Computed values

With ωB97M-V//ωB97X-D3(BJ), we obtain for the MnO2⁺ + Cl + 2e⁻ channel in electron ionization of gaseous MnO2Cl (remark: not checked against measurements; the double hybrid and the other functionals disagree; a ground state's spin is unsure) a thermochemical threshold energy at 0 K of 13.41 eV.
Calculations on the CF2⁺ + Br + 2e⁻ channel in electron ionization of gaseous CF2Br with PBE0-D3(BJ)//ωB97X-D3(BJ) (remark: not checked against measurements) yield a thermochemical threshold energy at 0 K of 12.85 eV.
Calculations on the gas-phase ion-pair formation e⁻ + mmp → Me2CO⁺ + CH2OMe⁻ (rearranged) + e⁻ (parent molecule: 1-methoxy-2-methyl-2-propoxyl radical) with PBE0-D3(BJ)//ωB97X-D3(BJ) (remark: not checked against measurements) yield a thermochemical threshold energy at 0 K of 7.75 eV.
With CCSD(T)//ωB97X-D3(BJ), we obtain for the gas-phase dissociative electron attachment e⁻ + Ga(O)Me → GaMe + O⁻ (remark: not checked against measurements) a thermochemical threshold energy at 0 K of 3.06 eV.
With PBE0-D3(BJ)//ωB97X-D3(BJ), we obtain for the gas-phase ion-pair formation e⁻ + HfF4(PMe3) → HfF4⁻ + PMe3⁺ + e⁻ (remark: not checked against measurements) a thermochemical threshold energy at 0 K of 8.11 eV.
With PBE0-D3(BJ)//ωB97X-D3(BJ), we obtain for the gas-phase dissociative ionization e⁻ + RuBr → Ru⁺ + Br + 2 e⁻ (remark: not checked against measurements; includes a large, rough spin-orbit shift; an atom's spin-orbit lowering may be too small) a thermochemical threshold energy at 0 K of 10.56 eV.
Calculations on the gas-phase dissociative electron attachment e⁻ + ZrCl2(NMe2)2 → ZrCl(NMe2)2⁻ + Cl with B2GP-PLYP-D3(BJ)//ωB97X-D3(BJ) (remark: not checked against measurements) yield a thermochemical threshold energy at 0 K of 4.87 eV.
With PBE0-D3(BJ)//ωB97X-D3(BJ), we obtain for the reaction V(O)H2(g) + e⁻ → V(O)H(g) + H⁻(g) (remark: not checked against measurements) a thermochemical threshold energy at 0 K of 1.70 eV.
With B2GP-PLYP-D3(BJ)//ωB97X-D3(BJ), we obtain for the gas-phase dissociative ionization e⁻ + Rh(acac)2 → Rh(acac)⁺ + acac + 2 e⁻ (acac: acetylacetonato) (remark: not checked against measurements) a thermochemical threshold energy at 0 K of 11.07 eV.
Calculations on the gas-phase dissociative electron attachment e⁻ + C2H3F → CHF=CH⁻ + H (parent molecule: fluoroethylene) with CCSD(T)//ωB97X-D3(BJ) (remark: not checked against measurements) yield a thermochemical threshold energy at 0 K of 3.35 eV.
With CCSD(T)//ωB97X-D3(BJ), we obtain for the dissociative (e,2e) reaction of gas-phase RhFCl2 leading to neutral RhFCl and the Cl⁺ ion (remark: not checked against measurements) a thermochemical threshold energy at 0 K of 14.93 eV.
Calculations on dissociative electron attachment to gas-phase MgCl(SH) producing MgCl⁻ and SH with ωB97M-V//ωB97X-D3(BJ) (remark: not checked against measurements) yield a thermochemical threshold energy at 0 K of 1.98 eV.
With B2GP-PLYP-D3(BJ)//ωB97X-D3(BJ), we obtain for the gas-phase dissociative electron attachment e⁻ + ZrCl2(OtBu) → ZrCl2⁻ + OtBu (remark: not checked against measurements) a thermochemical threshold energy at 0 K of 4.09 eV.
Calculations on the gas-phase dissociative ionization e⁻ + NbF4(NHMe) → NbF3(NHMe)⁺ + F + 2 e⁻ with PBE0-D3(BJ)//ωB97X-D3(BJ) (remark: not checked against measurements) yield a thermochemical threshold energy at 0 K of 12.35 eV.
Calculations on the electron-induced breakup of a free HCOOH molecule into structurally rearranged O2CH⁺, a neutral hydrogen atom and 2 outgoing electrons (parent molecule: formic acid) with PBE0-D3(BJ)//ωB97X-D3(BJ) yield a thermochemical threshold energy at 0 K of 12.19 eV.
With ωB97M-V//ωB97X-D3(BJ), we obtain for the dissociative (e,2e) reaction of gas-phase IrO2Cl leading to neutral IrO2 and the Cl⁺ ion (remark: not checked against measurements) a thermochemical threshold energy at 0 K of 16.31 eV.
With r2SCAN-D4//ωB97X-D3(BJ), we obtain for the reaction C2F5CH2OH(g) + e⁻ → CF3CF2CH2O⁻(g) + H(g) (parent molecule: 2,2,3,3,3-pentafluoro-1-propanol) (remark: not checked against measurements) a thermochemical threshold energy at 0 K of 1.75 eV.
Calculations on the gas-phase dissociative electron attachment e⁻ + Zr(OiPr) → Zr + OiPr⁻ with ωB97M-V//ωB97X-D3(BJ) (remark: not checked against measurements; an atom's spin-orbit lowering may be too small) yield a thermochemical threshold energy at 0 K of 3.11 eV.
With CCSD(T)//ωB97X-D3(BJ), we obtain for the gas-phase dissociative electron attachment e⁻ + WO2(NMe2) → WO(NMe2) + O⁻ (remark: not checked against measurements) a thermochemical threshold energy at 0 K of 6.17 eV.
Calculations on dissociative ionization of gaseous C3H8 to C2H5⁺ + CH3 + 2e⁻ by electron impact (parent molecule: propane) with B2GP-PLYP-D3(BJ)//ωB97X-D3(BJ) (remark: this method's mean absolute error is over its lab check's limit) yield a thermochemical threshold energy at 0 K of 11.74 eV.
Calculations on the reaction IrO2Br2(g) + e⁻ → IrOBr2⁻(g) + O(g) with r2SCAN-D4//ωB97X-D3(BJ) (remark: not checked against measurements) yield a thermochemical threshold energy at 0 K of 1.05 eV.
Calculations on the gas-phase dissociative ionization e⁻ + GeHMe → GeMe + H⁺ + 2 e⁻ with PBE0-D3(BJ)//ωB97X-D3(BJ) (remark: not checked against measurements) yield a thermochemical threshold energy at 0 K of 16.42 eV.
With r2SCAN-D4//ωB97X-D3(BJ), we obtain for the gas-phase dissociative ionization e⁻ + AlMe2(NiPr2) → AlMe(NiPr2)⁺ + CH3 + 2 e⁻ (remark: not checked against measurements) a thermochemical threshold energy at 0 K of 8.83 eV.
Calculations on the electron-induced heterolytic cleavage RhFCl → RhF⁺ + Cl⁻ in the gas phase with ωB97M-V//ωB97X-D3(BJ) (remark: not checked against measurements) yield a thermochemical threshold energy at 0 K of 9.00 eV.